formula; symmetry; case; theory; remark; result; measured
eta-Ti3N2; -; C substitutional on N (C_N), 1 in 14; HSE06; -; D(E) averaged from about 0.4 eV below to about 0.4 eV above EF 0.320 states/eV per atom; -
Cr4BC; I422; -; TPSS; -; D(E) averaged from about 0.4 eV below to about 0.4 eV above EF 0.834 states/eV per atom; -
VP2S6; R3; two-dimensional crystal, 1 layer; r2SCAN+rVV10; -; heat of formation -0.51 eV atom⁻¹; -
Sr2Ni4Ga3Sn; C222; -; optB86b-vdW; -; D(E) averaged from about 0.4 eV below to about 0.4 eV above EF 0.587 states/eV per atom; -
CuBiO2 (copper bismuth oxide); C2/m; (010)-oriented surface, 7.2 Å film; HSE06; -; EA 2.72 eV; -
V5Sb4 (vanadium antimonide); I4/m; Mo substitutional on vanadium (Mo_V) (12-fold site), 1 in 15; PBEsol; -; D(E) averaged from about 0.4 eV below to about 0.4 eV above EF 0.693 states/eV per atom; -
InPO4; I41/amd; Ti substituting for In, 1 in 8; HSE06; doubtful; theoretical widest band gap in the vicinity of the Fermi level 3.071 eV; undoped InPO4 (orthorhombic, Cmcm): band gap 4.5 eV
Na4SnSe4; P-421c; -; PET-MAD-S 1.6 (machine-learned potential); -; atomic volume 27.0 Å³/atom; -